Crystal & Symmetry & Case & Theory & Remark & Result & observed \\
\hline
SnPbGe$_3$Si & Cc & - & r2SCAN meta-GGA & - & formation energy 0.15 eV per atom & - \\
SiMnSe4 & C2/m & +1% biaxial strain in the (100) plane & optB86b-vdW & - & total magnetic moment per atom 0.46 Bohr magnetons per atom & - \\
TaGe2 & Pnma & on the lattice of MoGe2 & HSE06 hybrid DFT & - & calculated band-gap energy 0.00 eV & unstrained TaGe2 (C40, P6222): band gap = 0 eV (a metal, no gap) \\
tantalum titanium silicide TaTiSi$_4$ & P2/c & - & HSE06 hybrid DFT & - & calculated band-gap energy 0.00 eV & - \\
niobium cobalt nickel germanide Nb$_4$CoNi$_3$Ge$_4$ & I$\bar{4}$2m & - & PET-OMat-S (machine-learned potential) & - & elastic constant C$_{44}$ 82.29 GPa; Poisson's ratio ν$_H$ in the Hill approximation 0.299; isotropic aggregate V$_P$ 5.910 km/s; speed of sound (shear waves, polycrystal) 3.166 km/s; Debye temperature derived from elastic moduli 431.5 K & - \\
In$_3$Al$_2$N$_4$Sb & R3m & under an applied pressure of 4.5 GPa & rSCAN & - & calculated band-gap energy 0.00 eV & - \\
Ti$_3$NbRu$_3$Co intermetallic & P4mm & - & r2SCAN meta-GGA & - & density of states within about 0.2 eV of the Fermi energy 0.366 states/eV per atom; spin polarisation near the Fermi level 26.84 %; largest on-site spin moment 1.669 μB; orbital magnetic moment of the most magnetic element 0.052 μB & - \\
Mn$_2$Al intermetallic & I4/mmm & (110) in-plane biaxial strain of -1% & HSE06 hybrid DFT & - & volume per atom 11.0 Å³ per atom & - \\
C$_8$H$_{32}$N$_4$O$_{16}$P$_4$ & I$\bar{4}$ & under an applied pressure of 4 GPa & r²SCAN+D3(BJ) & - & minimum optical phonon frequency ω$_{min}$ at the Γ point (imaginary modes negative) 62.56 1/cm & - \\
BaCuSi2 & Cmcm & - & HSE06 hybrid DFT & without LO-TO splitting & highest Γ-point phonon frequency 372 1/cm & - \\
HfZrTi2O8 & P422 & - & r2SCAN meta-GGA & - & formation energy -3.58 eV per atom & - \\
Ba$_6$Re$_2$N$_6$O & R$\bar{3}$ & (0001) in-plane biaxial strain of -1.6% & DFT (PBEsol) & - & cell length a 7.921 Å; lattice constant c 17.32 Å; calculated density 6.862 g cm⁻³; mean nearest-neighbour (NN) spacing 2.211 Å; minimum first-shell coordination distance d$_{min}$ of N 1.806 Å; distance from nitrogen to the furthest atom in its first coordination sphere 1.806 Å & - \\